Simulation summary

crystal & space group & system & method & remark & result \\
\hline
amorphous In-Zn-O with In:Zn = 1:3 & - & In atom (bonded to 5 O; 3.49 Å from the defect) at an O vacancy with one H 3.5 Å away (charge -1; as H on metal; the missing O was bonded to 1 In and 3 Zn; the metals nearest to the vacant site are Zn at 1.5 Å, Zn at 2.0 Å, Zn at 2.1 Å, In at 2.1 Å and In at 3.5 Å) & r²SCAN & not checked against measurements; a learned potential made the glass; it may ionize in a larger cell; metals trap two of the electrons, and in HSE06 such forms are almost never as stable as charge +1; without the cell's charged background, about 0.2 eV higher per unit of positive charge; with the core hole its sign may differ & initial-state In 1s core-level shift (CLS) from the mean In binding energy in the defect-free film 0.01 eV; In 1s BE shift (initial state only, same atom, defective minus pristine) 0.13 eV \\
wurtzite AlN co-doped with Mg (8.33% of cation sites) and Zr (8.33% of cation sites) & - & (0001) film, ε$_{xx}$ = ε$_{yy}$ = +3%, single SQS cell (Al$_{40}$Mg$_{4}$Zr$_{4}$N$_{48}$), lowest unconstrained switching pathway found, 48 f.u. switched & PBEsol & not checked against measurements & polarization reversal barrier 60.4 meV per formula unit \\
amorphous 2:1:3 indium-gallium-zinc oxide & - & O atom (bonded to 1 In, 1 Ga and 1 Zn; 3.60 Å from the defect) at interstitial H (charge -1; as a hydroxyl; nearest metals Zn at 2.3 Å, Zn at 2.4 Å, Zn at 2.5 Å, Zn at 2.6 Å and In at 2.8 Å) & LAK on r2SCAN geometries & such values missed their lab check; a learned potential made the glass; metals trap two of the electrons, and in HSE06 such forms are almost never as stable as charge +1; includes a lasting rearrangement of the glass & C_Q(¹⁷O) -3.86 MHz \\
α-Al$_{2}$O$_{3}$ & - & $\mathrm{Ir_{i}}$, global-minimum configuration found for each charge state & HSE06 & not checked against measurements & lowest eigenvalue of the elastic dipole tensor in charge state +1, with the Fermi level at the VBM (positive for lattice expansion) 19.4 eV; elastic dipole tensor, middle principal component, q = +1, E$_{F}$ at VBM, positive if the defect expands the lattice 25.6 eV; P$_{1}$ in the +1 charge state for E$_{F}$ = E$_{v}$ (elastic dipole principal values ordered P$_{1}$ ≥ P$_{2}$ ≥ P$_{3}$, positive for dilatation of the crystal) 51.0 eV \\
V_O near the SiO$_{2}$/Si(001) interface & - & 0.0 Å into the Si from interface 1, total charge 0, reaction: among the atoms of Si-Si + HCl, a step that breaks Si-Si and Cl-H and forms Si-H, Si-H and Si-Cl & r2SCAN+rVV10 & one path at one site in one model; a more direct path may be much lower; not checked against measurements & forward activation energy 1.12 eV; reverse barrier 0.55 eV \\
Zn on Hf's site near the interface of amorphous HfO2 on amorphous InGa3Zn2O8 & - & 5.6 Å into the amorphous HfO2 from interface 2, at a site bonded to 7 O & TASK & one site in one model; a metastable level in HSE06; the glass itself may hold the carrier; involves a charge at which the stack's own anions bond to each other; not converged with the cell's size; the same calculation in HSE06 missed its lab check & defect level (+2/+1) above E$_{V}$ of a-InGa$_{3}$Zn$_{2}$O$_{8}$ 0.09 eV \\
Rh(hfac)(CO)$_{2}$* → Rh(hfac)(CO)* + CO* step on a rhodium(211) surface precovered with 4.5 silicon atoms per nm² & - & 1.78 nm² cell, hfac: hexafluoroacetylacetonate & rev-vdW-DF2 & this method missed its lab check on clean surfaces' barriers; DFT didn't follow the whole path; it binds differently on the clean surface & TS energy shift, covered minus clean surface, gas-referenced 0.60 eV \\
one selenium atom on free-standing monolayer hexagonal BN with a B monovacancy whose 3 surrounding atoms are replaced by O & - & - & r2SCAN+rVV10 & barely checked against measurements & atomic binding energy at the strongest binding site (free-atom reference, exothermic positive) 0.49 eV; energy relative to an adatom on the pristine sheet, at its deepest site -0.04 eV \\
boundary diffusion of Cr in hcp Ru along the (10$\bar{1}$2)[1$\bar{2}$10] symmetric tilt boundary & - & - & PBEsol & the same calculation in r2SCAN missed its lab check & ΔE$_{seg}$ (reference: most stable solute site in bulk Ru, negative = segregation favored) -0.52 eV \\
SiC & F-43m & Sn on Si's site at the C core of the Lomer edge dislocation, Burgers vector 1/2⟨110⟩, line along ⟨110⟩, glide plane (001), core structure: 5/7 ring, one defect per 12.3 Å of line & dielectric-dependent r2SCAN hybrid on r2SCAN geometries & the same calculation in r2SCAN missed its lab check in Si; the crystal between the cell's cores is strongly sheared & binding energy to the dislocation in charge state 0 (positive = attractive) 2.00 eV \\
a Ga vacancy near the interface of pseudomorphic Al0.25Ga0.75N on GaN(0001) & - & 1.6 Å into the Al0.25Ga0.75N from interface 1, the Ga face, (0001), of GaN against Al0.25Ga0.75N, at a site bonded to 4 N & TASK & one site in one model; the same calculation in HSE06 missed its lab check & defect transition level (0/-1) above E$_{V}$ of GaN 0.87 eV; defect transition level (-1/-2) above E$_{V}$ of GaN 1.24 eV; defect transition level (-2/-3) above E$_{V}$ of GaN 1.73 eV \\
SiH$_{3}$N(CH$_{3}$)$_{2}$* dissociation into SiH$_{2}$N(CH$_{3}$)$_{2}$* and H* on Si-terminated Mo$_{3}$Si(110) with 16.3 preadsorbed O atoms per nm² & - & slab cell with a surface area of 1.35 nm² & harmonic transition-state theory on optB88-vdW//rev-vdW-DF2 & the same calculation in rev-vdW-DF2 missed its lab check on clean surfaces' barriers; the surface itself rearranges; the layer rearranges into a lower form than its reference; it may split as it lands; counts from the reactant's rearranged layer; the top may be too high, as its layer is in a higher form than the reactant's; the search may have missed a lower arrangement of the layer; may include a further rebuilding of the surface; may be too fast, as any rise to the separated fragments isn't counted & 200 °C forward rate constant, log10(k/s⁻¹) 1.3; 300 °C forward rate constant, log10(k/s⁻¹) 3.3; 400 °C forward rate constant, log10(k/s⁻¹) 4.8 \\
shorted capacitor of polar (Pca21) Hf0.5Zr0.5O2 (001) on Ti-ended TiN(111) and under Al(111) & - & 8 cation planes thick, ordered alloy, rock-salt TiN and fcc Al strained to fit the film, abrupt single-domain model, polarization counted from cubic fluorite, polarized away from the top interface & r2SCAN+rVV10 & not checked against measurements; the top electrode is strained by up to 6.9%; an electrode reconstructed; the film became distorted at an interface & E$_{z}$ in the film (+z along the out-of-plane polarization) -5.3 MV/cm \\
vitreous As$_{2}$Se$_{3}$ & - & reaction Se-Se + H2O → Se-OH + H-Se of one molecule with one Se-Se bond, d(Se–Se) = 2.31 Å for a single typical bond, attacked Se: 1 Se, 1 As, leaving Se: 1 Se, 1 As, 103° to the bond & r2SCAN+rVV10 & this method missed its lab check on reaction energies; a learned potential made the glass & Gibbs free energy of reaction at 25 °C with each gas at 1 bar 1.39 eV; Gibbs free energy of reaction at 400 °C with each gas at 1 bar 1.93 eV; Gibbs free energy of reaction at 900 °C with each gas at 1 bar 2.60 eV \\
amorphous Ga2O3 & - & O atom (bonded to 3 Ga; 3.34 Å from the defect) at interstitial H (charge -1; as a hydroxyl; nearest metals Ga at 2.5 Å, Ga at 2.6 Å, Ga at 3.1 Å, Ga at 3.1 Å and Ga at 3.2 Å) & LAK on r2SCAN geometries & such values missed their lab check; a learned potential made the glass; metals trap two of the electrons; includes a lasting rearrangement of the glass & C_Q(¹⁷O) 6.10 MHz \\
non-crystalline Si$_{3}$N$_{4}$ with surface concentrations [NH$_{2}$] = 4.3 nm⁻² and [NH] = 4.3 nm⁻² & - & etch step (*N)2(*NH)SiF + HF(g) → (*N)(*NH)SiF2 + *NH (HF breaking the Si-N back bond (to *N), with a neighbouring group of the surface as the proton's relay), 1.16 nm² slab cell, reaction at the Si with starting bonds of 1.61 Å to F and 1.70, 1.78 and 1.82 Å to N, of which the 1.82 Å one is cleaved & r2SCAN+rVV10 & not checked against measurements; its edge-sharing tetrahedra may be unusually reactive; one patch of a glass that a learned potential made; one site of one small amorphous model; the surface is metastable, as it has a lower form & reaction energy from separated reactants to product -2.20 eV \\